Simulation summary

IrCoCu2Al6 in P3m1, Pt at the Ir position (Pt_Ir), 1 in every 4 substituted by DFT-r2SCAN => substitution energy E_sub -0.28 eV
YAg5 in F-43m, In substituting for Ag (6-fold site), 1 in 20 by DFT-r2SCAN => substitution energy E_sub -0.39 eV
HgZnS2 in Pna2_1, Cl at the S position (Cl_S) (site 1 of 2), 1 in every 16 substituted by DFT-r2SCAN => substitution energy E_sub 0.43 eV
defect chalcopyrite ZnAl2Te4, Pb at the Al position (Pb_Al) (site 2 of 2), 1 in every 10 substituted by DFT-r2SCAN => substitution energy E_sub 1.52 eV